When a sheet of GaTe is calculated with DFT-LDA, the calculated E_gap is 1.5 eV. We ran DFT (PBE) on Sr2TiRuO6 [P4/mmm] (uniaxially strained by +3% along [100], zero transverse strain) and found that its calculated E_gap is 0.0 eV.